Calculated properties

Ti-substituted Pca2₁ ZrO$_2$, 6.25% of cation sites, (001) film, biaxial strain ε = -2%, one quasi-random cation arrangement in a Zr$_{30}$Ti$_2$O$_{64}$ cell by r2SCAN+rVV10 -> effective coordination number of titanium 6.3, average first-shell bond length of Ti 2.019 Å, effective coordination number of zirconium 6.8, average first-shell bond length of Zr 2.129 Å, effective coordination number of oxygen 3.4, average first-shell bond length of O 2.118 Å
HfO$_2$ in the tetragonal P42/nmc phase with 6.25% titanium substitution on the cation sublattice, film constrained in plane to the (001) net of the polar phase, biaxially strained by -3%, own lowest-energy orientation, alloy modeled by one Hf$_{30}$Ti$_2$O$_{64}$ SQS by r2SCAN+rVV10 (remark: the tetragonal cell is distorted, and is tetragonal only on average) -> effective coordination number of titanium 4.8, average first-shell bond length of Ti 1.896 Å, effective coordination number of hafnium 6.4, average first-shell bond length of Hf 2.102 Å, effective coordination number of oxygen 3.1, average first-shell bond length of O 2.088 Å